Simulation summary

- V2O5, sheet, -1.2% uniaxial strain along a shortest lattice vector: DFT (PBE) (remark: doubtful) directionally averaged hole effective mass (harmonic mean) 3.801 m_0